Calculations on AmAtBi$_{2}$O$_{4}$ [No. 123] with r2SCAN yield a shortest Bi–O bond length of 2.25 angstrom, a shortest Am–O bond length of 2.46 angstrom and a shortest Bi–At bond length of 3.72 angstrom.
Calculations on CsHgPd$_{2}$ [No. 166] with r2SCAN yield a shortest Pd–Hg bond length of 2.73 angstrom and a shortest Cs–Pd bond length of 3.27 angstrom.